crystal	space group	method	theoretical bandgap energy [eV]
Cd2Zn2SeTe3	Pmm2	WC	0.68